Calculated properties

r2SCAN+rVV10 predicts that the reaction MoCl5 → MoCl4* + Cl* at a full inhibitor layer of hexafluoroacetylacetone (enol) (bound by Hhfac + OH* → C5HO2F6* + H2O; 2.7 per nm²) on amorphous Al2O3 surface with an OH density of 7.2 nm⁻² (1.11 nm² supercell) (remark: not checked against measurements; an unconfirmed saddle; one patch of a glass that a learned potential made; the slab has a lower form) has a transition-state energy referenced to the reactants at infinite separation of 1.30 eV, an energy barrier with respect to the adsorbed state of 1.80 eV and a transition-state energy difference between the inhibited and uninhibited surfaces (inhibited − uninhibited, each at its best site) of 3.06 eV.

rev-vdW-DF2//r2SCAN+rVV10 predicts that the reaction Hf(NMe2)4 → Hf(NMe2)3* + NMe2* (Hf(NMe2)4 = tetrakis(dimethylamido)hafnium) on amorphous MoO3 with 4.1 OH per nm² (a model of molybdenum's native oxide) (1.46 nm² cell) (remark: r2SCAN+rVV10 missed its lab check on barriers; from a constrained structure, not a true saddle; one patch of a glass that a learned potential made) has a transition-state energy referenced to the reactants at infinite separation of -1.07 eV.

r2SCAN+rVV10 gives the reaction O-H* + MoO2Cl2 → O-MoO2Cl* + HCl at a full inhibitor layer of butyl(dimethylamino)dimethylsilane (bound by SiMe2(nBu)(NMe2) + H* → SiC6H15* + C2H7N; 2.1 per nm²), less one molecule per cell, on amorphous SiO2 surface with an OH density of 4.1 nm⁻² (1.45 nm² supercell) (remark: not checked against measurements; one patch of a glass that a learned potential made; the slab has a lower form) a transition-state energy referenced to the reactants at infinite separation of 0.04 eV, an energy barrier with respect to the adsorbed state of 0.73 eV, a reaction energy to the adsorbed products, relative to the separated reactants of -0.42 eV and a reaction energy from the separated reactants to the separated products of 0.01 eV.

rev-vdW-DF2//r2SCAN+rVV10 predicts that the reaction O-[C3H9Si]* + MoO2Cl2 → O-MoOCl2(O[C3H9Si])* at a full inhibitor layer of (dimethylamino)trimethylsilane (bound by SiMe3(NMe2) + H* → SiC3H9* + C2H7N; 2.0 per nm²), less one molecule per cell, on β-Si3N4(0001) slab carrying 6.0 OH and 6.0 NH surface groups per nm² (1.50 nm² supercell) (remark: not checked against measurements; an unconfirmed saddle; the slab has a lower form) has a transition-state energy referenced to the reactants at infinite separation of 1.97 eV and an energy barrier with respect to the adsorbed state of 2.50 eV.

optB88-vdW//r2SCAN+rVV10 gives the reaction Hf(MeCp)2Me(OMe) → Hf(MeCp)2(OMe)* + Me* (Hf(MeCp)2Me(OMe) = methoxo(methyl)bis(methylcyclopentadienyl)hafnium) at a full inhibitor layer of bis(dimethylamino)dimethylsilane (bound by SiMe2(NMe2)2 → SiC4H12N* + C2H6N*; 1.3 per nm²) on bare (110) face of tungsten (1.48 nm² supercell) (remark: not checked against measurements; an unconfirmed saddle; the inhibitors move aside, over an unknown barrier) a transition-state energy referenced to the reactants at infinite separation of 1.47 eV, an energy barrier with respect to the adsorbed state of 2.44 eV and a transition-state energy difference between the inhibited and uninhibited surfaces (inhibited − uninhibited, each at its best site) of 3.88 eV.

optB88-vdW//r2SCAN+rVV10 gives the reaction HfCl4 → HfCl3* + Cl* at a full inhibitor layer of butanethiol (bound by BuSH → C4H9S* + ½ H2; 5.7 per nm²) on bare Ru(0001) (1.57 nm² cell) (remark: not checked against measurements; the inhibitors move aside, over an unknown barrier; the top may be a constrained point on the way into the layer) a transition-state energy referenced to the reactants at infinite separation of 1.77 eV and a transition-state energy difference between the inhibited and uninhibited surfaces (inhibited − uninhibited, each at its best site) of 4.02 eV.

r2SCAN+rVV10 predicts that the reaction O-H* + AlMe2(OiPr) → O-AlMe(OiPr)* + CH4 (AlMe2(OiPr) = isopropoxodimethylaluminium) on amorphous HfO2 with 6.7 OH per nm² (1.19 nm² cell) (remark: this method missed its lab check on barriers; one patch of a glass that a learned potential made) has a transition-state energy referenced to the reactants at infinite separation of -1.82 eV.

optB88-vdW//r2SCAN+rVV10 predicts that the reaction [C2H3O2]* + Ru(tmm)(CO)3 → [C2H3O2]Ru(tmm)(CO)2* + CO (Ru(tmm)(CO)3 = tricarbonyl(trimethylenemethane)ruthenium) at a full inhibitor layer of acetic acid (bound by AcOH + OH* → C2H3O2* + H2O; 3.8 per nm²) on amorphous RuO2 film on Ru(0001) bearing 3.8 OH/nm² (model of the native oxide on Ru) (1.57 nm² supercell) (remark: not checked against measurements; an unconfirmed saddle; its electronic state is in doubt; one patch of a glass that a learned potential made) has a transition-state energy referenced to the reactants at infinite separation of 0.96 eV and an energy barrier with respect to the adsorbed state of 1.98 eV.